Computed values

- clean Ru(0001), reaction NiCp2 → Ni(C5H5)* + C5H5* (NiCp2 = bis(cyclopentadienyl)nickel), 1.01 nm² cell: r2SCAN+rVV10 (remark: crowded by its periodic images) transition-state Bader charge of the reacting Ru atom 0.07 e, transition-state Bader charge of the reacting Ni atom 0.26 e